Compound & Symmetry & Theory & Density [g cm⁻³] & Formation energy ΔEcp relative to the most competing phases [meV/atom] & Atomisation energy per atom [eV atom⁻¹] & Density of states at the Fermi energy [per eV per atom] \\
\hline
MnNiRh2Ga2 & Immm & DFT-r2SCAN & 9.61 & 33 & 4.66 & 0.33 \\